Computed values

| Crystal | Symmetry | Theory | ΔH_f [eV atom⁻¹] |
|---|---|---|---|
| Ni14MoV | Imm2 | PBEsol | -0.06 |